Calculated properties

orthorhombic ordered Ta0.25Nb0.75Ru (space group #65), (010)-oriented surface, 18.0 Å film / RPBE (remark: doubtful: it includes the strain energy of another functional's geometry) / surface energy 2.80 J/m2
monoclinic Ta2TiVC4 (space group #12), (010)-oriented surface, 6.1 Å film / r2SCAN meta-GGA / work function 4.14 eV